Simulation summary

At the optB86b-vdW level, tetragonal YAu2Ga2 (I4/mmm) (remark: doubtful: it includes the strain energy of another functional's geometry) shows a formation enthalpy of -0.60 eV/atom. According to DFT-PBEsol, orthorhombic Fe3NiGa12 (Amm2) has a formation enthalpy of -0.27 eV/atom. At the SevenNet-0 (machine-learned potential) level, cubic Ta3TiMn8Al4 (Pm-3m) shows a formation enthalpy of -0.35 eV/atom. At the DFT-r2SCAN level, monoclinic Ti3MoCo2Si2Ge (Pm) shows a formation enthalpy of -0.67 eV/atom.